Simulation summary

* interstitial H close to the interface of HfO2 on the In-terminated (001) surface of InAs, 1.8 Å into the InAs from interface 1, the upper cation-terminated (001) face of InAs against HfO2, bonded to 1 O at charge +1, bonded to 1 In at charge -1: HSE06 hybrid DFT (remark: one site in one model; one charge is only metastable; this method missed its lab check) Et − Ev (0/-1), InAs 0.37 eV, EC − Et (0/-1, InAs) -0.13 eV, ε(0/-1) − E_VBM, a-HfO2 2.85 eV, CTL (0/-1) depth below the a-HfO2 CBM 2.70 eV